Crystal	Case	Method	Remark	Energy relative to the average of the two neighboring charge states (positive if this form is never stable) [eV]
amorphous In-Ga-Zn oxide (In:Ga:Zn = 1:1:2)	O vacancy (charge +1; the missing O was bonded to 1 In and 2 Ga; nearest metals Ga at 1.8 Å, Ga at 1.8 Å, In at 2.3 Å, Zn at 3.1 Å and Ga at 3.4 Å)	HSE	not checked against measurements; a learned potential made the glass	0.97
a-InZnO (In:Zn = 2:1)	O vacancy holding one H (charge 0; as H on metal; the missing O was bonded to 3 In; nearest metals In at 1.7 Å, Zn at 2.4 Å, In at 2.5 Å, Zn at 2.5 Å and Zn at 3.2 Å)	HSE	not checked against measurements; a learned potential made the glass; the structure isn't a minimum in HSE06; it may ionize in a larger cell	0.90
amorphous In-Ga oxide (In:Ga = 1:1)	O vacancy (charge +1; the missing O was bonded to 2 In and 1 Ga; nearest metals Ga at 1.7 Å, In at 1.9 Å, In at 2.7 Å, Ga at 3.1 Å and Ga at 3.3 Å)	HSE	not checked against measurements; a learned potential made the glass	1.18
amorphous In-Ga-Zn-O (In:Ga:Zn = 3:1:2)	O vacancy holding one H (charge 0; as H on metal; the missing O was bonded to 3 In and 1 Ga; nearest metals Zn at 1.7 Å, Ga at 1.8 Å, In at 2.5 Å, Zn at 2.9 Å and Zn at 3.5 Å)	HSE	not checked against measurements; a learned potential made the glass	1.89
amorphous In-Zn oxide (In:Zn = 5:1)	O vacancy (charge +1; the missing O was bonded to 4 In; nearest metals In at 1.9 Å, In at 2.1 Å, In at 2.4 Å, In at 2.9 Å and In at 3.7 Å)	HSE	not checked against measurements; a learned potential made the glass; it may ionize in a larger cell	0.47
amorphous In-Ga-Zn-O (In:Ga:Zn = 2:3:1)	O vacancy (charge +1; the missing O was bonded to 1 In and 2 Ga; nearest metals Ga at 1.8 Å, In at 1.9 Å, Ga at 2.8 Å, Ga at 3.2 Å and Ga at 3.6 Å)	HSE	not checked against measurements; a learned potential made the glass	0.51
amorphous Ga-Zn oxide (Ga:Zn = 1:1)	O vacancy holding one H (charge 0; as H on metal; the missing O was bonded to 2 Ga and 2 Zn; nearest metals Zn at 1.9 Å, Zn at 2.0 Å, Ga at 2.4 Å, Ga at 2.4 Å and Zn at 3.1 Å)	HSE	not checked against measurements; a learned potential made the glass	1.51
low-density a-InGaZnO4 model with ρ = 5.53 g·cm⁻³	O vacancy (charge +1; the missing O was bonded to 1 In and 2 Ga; nearest metals Ga at 1.7 Å, In at 2.2 Å, Ga at 2.5 Å, Zn at 3.0 Å and Ga at 3.5 Å)	HSE	not checked against measurements; a learned potential made the glass; it may ionize in a larger cell	0.67
amorphous Ga-Zn oxide (Ga:Zn = 1:2)	O vacancy (charge +1; the missing O was bonded to 1 Ga and 2 Zn; nearest metals Ga at 1.7 Å, Zn at 1.9 Å, Zn at 2.3 Å, Ga at 3.0 Å and Ga at 3.5 Å)	HSE	not checked against measurements; a learned potential made the glass	1.32
a-InZnO (In:Zn = 1:5)	O vacancy (charge +1; the missing O was bonded to 1 In and 3 Zn; nearest metals Zn at 1.7 Å, Zn at 2.3 Å, Zn at 2.4 Å, In at 2.6 Å and Zn at 3.3 Å)	HSE	not checked against measurements; a learned potential made the glass	0.84
a-InZnO (In:Zn = 1:3)	O vacancy (charge +1; the missing O was bonded to 1 In and 3 Zn; nearest metals Zn at 2.0 Å, Zn at 2.2 Å, In at 2.4 Å, Zn at 2.8 Å and Zn at 3.4 Å)	HSE	not checked against measurements; a learned potential made the glass; it may ionize in a larger cell	1.15
amorphous In-Ga-Zn oxide (In:Ga:Zn = 1:3:2)	O vacancy holding one H (charge 0; as H on metal; the missing O was bonded to 2 Ga and 1 Zn; nearest metals Zn at 1.4 Å, Ga at 1.9 Å, Ga at 2.3 Å, Zn at 3.1 Å and Zn at 3.7 Å)	HSE	not checked against measurements; a learned potential made the glass	1.20
amorphous In-Ga-Zn-O (In:Ga:Zn = 1:2:1)	O vacancy (charge +1; the missing O was bonded to 1 In and 2 Ga; nearest metals Ga at 1.7 Å, In at 1.8 Å, Ga at 2.8 Å, Zn at 3.3 Å and Ga at 3.4 Å)	HSE	not checked against measurements; a learned potential made the glass	0.64
amorphous In-Ga-Zn-O (In:Ga:Zn = 5:1:6)	O vacancy (charge +1; the missing O was bonded to 1 In, 1 Ga and 2 Zn; nearest metals Ga at 1.7 Å, Zn at 1.8 Å, Zn at 2.0 Å, In at 2.6 Å and Zn at 3.3 Å)	HSE	not checked against measurements; a learned potential made the glass	1.12
amorphous In-Ga-Zn-O (In:Ga:Zn = 2:1:1)	O vacancy holding one H (charge 0; as H on metal; the missing O was bonded to 1 In, 1 Ga and 1 Zn; nearest metals Zn at 2.0 Å, Ga at 2.2 Å, In at 2.2 Å, Ga at 3.0 Å and Zn at 3.5 Å)	HSE	not checked against measurements; a learned potential made the glass; the structure isn't a minimum in HSE06; it may ionize in a larger cell	1.80
amorphous In-Ga-Zn-O (In:Ga:Zn = 5:1:3)	O vacancy (charge +1; the missing O was bonded to 2 In, 1 Ga and 1 Zn; nearest metals Ga at 1.8 Å, Zn at 2.0 Å, In at 2.5 Å, In at 3.0 Å and Ga at 3.5 Å)	HSE	not checked against measurements; a learned potential made the glass	0.89
amorphous In-Ga-Zn oxide (In:Ga:Zn = 1:3:6)	O vacancy (charge +1; the missing O was bonded to 1 Ga and 3 Zn; nearest metals Zn at 1.7 Å, Zn at 2.0 Å, Zn at 2.6 Å, Ga at 2.7 Å and Ga at 3.4 Å)	HSE	not checked against measurements; a learned potential made the glass	0.71
amorphous In-Ga-Zn-O (In:Ga:Zn = 1:4:1)	O vacancy holding one H (charge 0; as H on metal; the missing O was bonded to 1 In, 1 Ga and 2 Zn; nearest metals Zn at 1.7 Å, Zn at 1.9 Å, Ga at 2.2 Å, In at 2.4 Å and Ga at 3.5 Å)	HSE	not checked against measurements; a learned potential made the glass	1.22
a-GaZnO (Ga:Zn = 1:5)	O vacancy holding one H (charge 0; as H on metal; the missing O was bonded to 1 Ga and 2 Zn; nearest metals Zn at 1.8 Å, Zn at 2.1 Å, Zn at 2.7 Å, Zn at 2.8 Å and Ga at 2.8 Å)	HSE	not checked against measurements; a learned potential made the glass; the structure isn't a minimum in HSE06	1.13
a-InGaO (In:Ga = 1:5)	O vacancy holding one H (charge 0; as H on metal; the missing O was bonded to 3 Ga; nearest metals Ga at 1.8 Å, Ga at 2.0 Å, Ga at 2.7 Å, Ga at 3.1 Å and Ga at 3.4 Å)	HSE	not checked against measurements; a learned potential made the glass	0.75
a-InZnO (In:Zn = 1:1)	O vacancy (charge +1; the missing O was bonded to 2 In and 1 Zn; nearest metals In at 1.9 Å, In at 2.0 Å, Zn at 2.1 Å, Zn at 3.4 Å and Zn at 3.4 Å)	HSE	not checked against measurements; a learned potential made the glass; it may ionize in a larger cell	0.41
a-InGaO (In:Ga = 2:1)	O vacancy holding one H (charge 0; as H on metal; the missing O was bonded to 2 In and 1 Ga; nearest metals Ga at 1.9 Å, In at 2.2 Å, In at 2.3 Å, In at 3.4 Å and In at 3.5 Å)	HSE	not checked against measurements; a learned potential made the glass	0.65
amorphous In-Ga-Zn-O (In:Ga:Zn = 1:1:4)	O vacancy (charge +1; the missing O was bonded to 4 Zn; nearest metals Zn at 2.0 Å, Zn at 2.1 Å, Zn at 2.2 Å, Zn at 3.2 Å and Zn at 3.3 Å)	HSE	not checked against measurements; a learned potential made the glass	1.11
a-GaZnO (Ga:Zn = 5:1)	O vacancy holding one H (charge 0; as H on metal; the missing O was bonded to 3 Ga; nearest metals Ga at 1.6 Å, Ga at 1.8 Å, Ga at 2.0 Å, Ga at 3.5 Å and Ga at 3.5 Å)	HSE	not checked against measurements; a learned potential made the glass; the structure isn't a minimum in HSE06	0.80